| Crystal | Space group | Case | Method | Mean relative phonon linewidth at 300 K (BTE, r2SCAN) [%] | Ratio of coherence conductivity κc to total lattice thermal conductivity κL at 300 K (BTE with the r2SCAN functional) [%] |
|---|---|---|---|---|---|
| Co2NZr8 | #12 | temperature: 300 | Boltzmann equation in r2SCAN | 0.77 | 2.62 |
| NSi3V5 | #193 | temperature: 300 | Boltzmann equation in r2SCAN | 0.75 | 2.16 |